Computed values

bare W(110), reaction MoOCl4 → MoOCl3* + Cl* at a full inhibitor layer of 3-hexyne (bound by hexyne → C6H9* + ½ H2; 3.4 per nm²), 1.48 nm² cell by r2SCAN+rVV10 (remark: its electronic state is in doubt) => Bader charge of the reacting W atom at the transition state 0.33 e, Bader charge of the reacting Mo atom at the transition state 2.17 e, Bader charge of the reacting Cl atom at the transition state -0.66 e